First-principles data

1. (1 0 1)-oriented C11b Si2W surface: r²SCAN workfunction 5.12 eV [expt.: Si2W (I4/mmm): work function 4.7 eV (approximate mid-value of reported values)]
2. Y2Pd4Zn3 (Cmce), (001) surface: r²SCAN workfunction 3.70 eV
3. Fe6GaAl5 (C2/m), (010) surface: r²SCAN workfunction 4.56 eV
4. SrCu2Ga (R-3m), (0001) surface: r²SCAN+rVV10 workfunction 2.56 eV
5. (1 2 0)-oriented Sc5Te4 surface (I4/m): r²SCAN workfunction 3.25 eV
6. HfZr4O (C2/c), (001) surface: r²SCAN+rVV10 workfunction 3.38 eV
7. Mo2Ni3Si (P63/mmc), (11-20) surface: r²SCAN workfunction 4.58 eV
8. (0 0 1)-oriented CoScZr2 surface (Pnma), without spin polarization: r²SCAN workfunction 3.88 eV
9. β-brass (CuZn) (Pm-3m), (2 1 1) surface plane: r²SCAN workfunction 4.45 eV
10. (11-24)-oriented B4CrV surface (P6/mmm): r²SCAN workfunction 4.92 eV
11. (1 3 0)-oriented Pd3Te2 surface (Cmcm): r²SCAN workfunction 4.75 eV
12. (3 0 -2)-oriented Hf3Si4Zr2 surface (P21/c): r²SCAN workfunction 3.88 eV
13. (11-20)-oriented Mo3RbTe3 surface (P63/m): r²SCAN+rVV10 workfunction 3.80 eV
14. (4 0 -1)-oriented In3S2Se2 surface (C2/m): r²SCAN workfunction 4.34 eV
15. Mg3Al2 (P4132), (111) surface: r²SCAN workfunction 3.74 eV
16. (10-10)-oriented Hf3N4Y surface (P63/mmc): r²SCAN workfunction 2.96 eV
17. (1 0 2)-oriented Ga3IrTb surface (Pnma): r²SCAN workfunction 3.60 eV
18. (0 0 1)-oriented GeLa surface (Pnma): r²SCAN workfunction 2.65 eV
19. (0 1 0)-oriented GaMn5 surface (C2/m): r²SCAN workfunction 4.31 eV
20. (4 0 1)-oriented In2Ti5 surface (C2/m): r²SCAN workfunction 4.18 eV
21. (1 0 5)-oriented Ge2Os2Th surface (I4/mmm): GGA-PBEsol workfunction 3.99 eV
22. Ca3Ag2Al7 (R-3m), (10-14) surface: r²SCAN workfunction 3.37 eV
23. YWN2 (Pnma), (103) surface: r²SCAN workfunction 3.78 eV
24. (0 0 1)-oriented MoTiZr surface (Imma): r²SCAN workfunction 3.60 eV